Crystal, Symmetry, System, experiment, Functional, Remark, Result
monoclinic ZrHfCl₈, "P2, No. 3", 1/1 superlattice, -, PBE+D3(BJ), doubtful, hole effective mass (harmonic mean over directions) 2.038 m_0
hexagonal close-packed Os, -, -, "band gap = 0 eV (a metal, no gap)", DFT (r2SCAN), -, calculated bandgap 0.00 eV